{"formula": "interstitial O near the interface of SiO2 on GaN(1-100)", "case": "0.7 Å into the amorphous SiO2 from interface 1, bonded to 2 Ga + 1 Si at charge +2, bonded to 1 Ga + 1 Si at charge -2, Fermi level at the VBM of GaN, against O2 molecules", "xc": "HISS", "remark": "one site in one model; not checked against measurements", "defect formation energy in charge state 0 [eV]": 0.03, "defect formation energy in charge state -1 [eV]": 3.58, "defect formation energy in charge state -2 [eV]": 7.11}
{"formula": "orthorhombic YCoSi2", "sg": "Cmcm", "xc": "RPBE", "remark": "not checked against measurements", "ballistic-limit conductance per cross-sectional area, current crossing the (001) plane [×10¹⁵ S/m²]": 0.750, "ballistic-limit conductance per cross-sectional area, current crossing the (100) plane [×10¹⁵ S/m²]": 0.615, "ballistic-limit conductance per cross-sectional area, current crossing the (010) plane [×10¹⁵ S/m²]": 0.323, "ballistic-limit conductance per cross-sectional area, current crossing the (110) plane [×10¹⁵ S/m²]": 0.605, "ballistic-limit conductance per cross-sectional area, current crossing the (101) plane [×10¹⁵ S/m²]": 0.695, "ballistic-limit conductance per cross-sectional area, current crossing the (011) plane [×10¹⁵ S/m²]": 0.735}
{"formula": "hydroxylated m-HfO2(-111) surface bearing 2.3 terminal and 2.3 bridging OH plus 2.3 H2O per nm²", "case": "reaction O-H* + SiH3(NiPr2) → O-SiH3* + HNiPr2 (first ligand exchange), surface supercell of 1.31 nm²", "xc": "ωB97M-V//r2SCAN+rVV10", "remark": "not checked against measurements; the by-product is still bonded", "energy of reaction from isolated reactants to adsorbed products, before any product desorbs [eV]": -1.22, "desorption energy of the gas-phase product [eV]": 1.01}
{"formula": "one O atom on free-standing graphene with a six-atom hole (one ring) whose 6 rim atoms are replaced by O", "case": "at the transition state for permeation", "xc": "r2SCAN+rVV10", "remark": "the top is that of leaving the landing site, not of the opening itself; changing places with one of the sheet's atoms may be far easier", "vertical distance from the central plane of the sheet [Å]": 1.32, "Bader effective charge of O [e]": -0.07, "local moment of O in the PAW sphere [μ_B]": 1.52, "shortest distance from the guest O to the sheet's O [Å]": 2.68, "max. atomic displacement (sheet) [Å]": 0.04, "sheet deformation energy [eV]": 0.00}
{"formula": "monoclinic zirconia", "case": "complex of an O self-interstitial and a substitutional Hf impurity at the Zr site, charge -1, spin 1/2, about C1 symmetry, nucleus: Zr with 8 O at 2.06 to 2.37 Å, 2.35 Å from the atom with the most spin", "xc": "DD-PBE0 on HSE06 geometries", "remark": "this charge is never the stable one", "e²qQ/h (⁹¹Zr) [MHz]": -33.4, "Voronoi spin population of the atom [electrons]": -0.005}
{"formula": "co-substituted antipolar Pbca-ZrO2 with Al at a cation fraction of 6.25% and H at an anion fraction of 3.12%", "case": "0 GPa, Zr30Al2O62H2 quasirandom supercell, single configuration", "xc": "r2SCAN+rVV10", "remark": "not checked against measurements", "energy relative to the polar orthorhombic Pca2_1 phase [meV per formula unit]": 5.8}
{"formula": "amorphous In-Zn oxide (In:Zn = 2:1)", "case": "O atom (bonded to 3 In and 1 Zn; 3.71 Å from the defect) at interstitial H (charge +1; as a hydroxyl; nearest metals Zn at 2.3 Å, Zn at 2.4 Å, In at 2.7 Å, Zn at 2.9 Å and In at 2.9 Å)", "xc": "DFT-r2SCAN", "remark": "not checked against measurements; a learned potential made the glass; without the cell's charged background, about 0.2 eV higher per unit of positive charge; with the core hole its sign may differ", "initial-state O 1s binding energy relative to the average for oxygen in the defect-free film [eV]": 0.33, "ΔEB(O 1s, initial state) with respect to the same site in the defect-free cell [eV]": 0.16}
{"formula": "first intermediate in the aqueous cleavage of the Ge-Ge bond of Ge(GeH3)(OH)2-GeH3 (a cluster model of germanium) by OH⁻", "case": "no further explicit waters, etchant at 1 mol/L, associative path; at this point: adduct", "xc": "B3LYP-D4/C-PCM", "d(Ge–Ge) for the bond to the leaving group [Å]": 2.454}